Calculated properties

- TaTiSr2O6 (Fm-3m, #225), La_Sr, substituted fraction x = 1/8: PBEsol (remark: doubtful) substitutional energy 0.12 eV
- α-B (R-3m), Li substituting for B (6-fold site), 1 in 48: r2SCAN substitutional energy 4.02 eV
- Cu9SbAs2S12 (I-42m, #121), P_As, substituted fraction x = 1/4: PBEsol (remark: doubtful: it relaxed to a cell whose proportions differ from the given one's by over 8%) substitutional energy -0.49 eV
- Cu2C3S3 (P-1, #2), Sn_S (site 2 of 3), substituted fraction x = 1/12: r2SCAN substitutional energy 1.45 eV
- Hg3Cd4S5Se2 (Cm, #8), I_Se (next to 3 Cd and 1 Hg), substituted fraction x = 1/6: GAM substitutional energy 0.07 eV
- Zr2Br5Cl (Amm2, #38), Ti_Zr, substituted fraction x = 1/8: vdW-DF2 (remark: doubtful: it includes the strain energy of another functional's geometry) substitutional energy 0.35 eV
- CaGeTe2 (R-3m, #166), As_Te, substituted fraction x = 1/14: r2SCAN+rVV10+SOC substitutional energy 1.21 eV
- Y2CaSe4 (P2/m, #10), Te_Se (5-fold site), substituted fraction x = 1/16: MACE-MPA-0 (machine-learned potential) substitutional energy 0.87 eV
- Ag11Sr3 (C2/m, #12), Hf_Sr (16-fold site), substituted fraction x = 1/6: HSE06 substitutional energy 2.34 eV
- AlRhU (P-62m, #189), Ni_Rh (next to 6 Al and 3 U), substituted fraction x = 1/9: LDA (remark: doubtful: it includes the strain energy of another functional's geometry) substitutional energy 0.84 eV
- Zn4RuSc2 (P4/nmm, #129), Cd_Zn, substituted fraction x = 1/16: HSE06 substitutional energy 0.52 eV
- face-centered cubic Ru, Ni_Ru, substituted fraction x = 1/27: PBEsol substitutional energy 0.15 eV
- MgPd4In3 (I4/mmm), Cd substituting for Mg, 1 in 4: r2SCAN substitutional energy 0.68 eV
- Ti2TaCo3 (P4/mmm), Nb substituting for Ti, 1 in 8: HSE06 (remark: doubtful: it includes the strain energy of another functional's geometry) substitutional energy 1.52 eV
- Zn3HgO4 (Pmn21, #31), Se_O (site 2 of 3), substituted fraction x = 1/16: r2SCAN+D3(BJ) substitutional energy 1.86 eV
- WP2 (Cmc21, #36), Sn_P (4-fold site), substituted fraction x = 1/24: SevenNet-l3i5 (machine-learned potential) substitutional energy 1.59 eV
- wurtzite-stannite HgCu2GeS4, Bi_Ge, substituted fraction x = 1/4: PET-OMAD-S (machine-learned potential) substitutional energy 1.24 eV
- GaAuS2 (R-3m, #166), As_S, substituted fraction x = 1/14: r2SCAN substitutional energy 2.07 eV
- AlPtHfLi (F-43m, #216), Ge_Al, substituted fraction x = 1/8: HSE06 (remark: doubtful: it includes the strain energy of another functional's geometry) substitutional energy 1.64 eV
- Ga3Co2Ca (Cmcm, #63), Li_Ga (9-fold site), substituted fraction x = 1/12: r2SCAN substitutional energy 0.98 eV
- D03 AlCu3, Ga_Al, substituted fraction x = 1/8: HSE06 substitutional energy 0.26 eV
- β-MoSi2 (P6222), Nb substituting for Si, 1 in 18: TM (remark: doubtful: it includes the strain energy of another functional's geometry) substitutional energy 2.59 eV
- Mg4IrRh3 (R-3m), Cd substituting for Mg (next to 3 Ir and 5 Rh), 1 in 16: r2SCAN+rVV10 (remark: doubtful: it includes the strain energy of another functional's geometry) substitutional energy 0.98 eV
- Pt4TiSe5Te5 (P3m1, #156), Br_Te (site 2 of 5), substituted fraction x = 1/15: MS0 (remark: doubtful: it includes the strain energy of another functional's geometry) substitutional energy 0.77 eV
- V4C2PS (P-6m2, #187), B_C, substituted fraction x = 1/8: PBEsol substitutional energy 0.09 eV
- Mo2Ti2S7Te (P3m1, #156), In_Ti (3-fold site), substituted fraction x = 1/8: r2SCAN+D3(BJ) substitutional energy 3.12 eV
- rhombohedral barium bismuthate, Ir at the Bi position (site 2 of 2), site fraction 1/8: BEEF-vdW (remark: doubtful: it includes the strain energy of another functional's geometry) substitutional energy 1.39 eV
- GaSnF5 (C2/c, #15), Tl_Sn, substituted fraction x = 1/4: r2SCAN (remark: doubtful: it includes the strain energy of another functional's geometry) substitutional energy 1.48 eV
- chalcopyrite InAgS2 (I-42d, #122), Ta_In, substituted fraction x = 1/8: HSE06 (remark: doubtful: it includes the strain energy of another functional's geometry) substitutional energy 1.05 eV
- Ni2Co3CuS8 (R3m, #160), Mn_Ni (4-fold site), substituted fraction x = 1/4: PET-OMat-S (machine-learned potential) substitutional energy -0.11 eV
- TiAl2 (I41/amd), Ag substituting for Al (next to 8 Al and 4 Ti), 1 in 16: r2SCAN substitutional energy 0.65 eV
- GaCoTaLi (F-43m, #216), Nb_Ta, substituted fraction x = 1/8: MACE-MPA-0 (machine-learned potential) substitutional energy -0.18 eV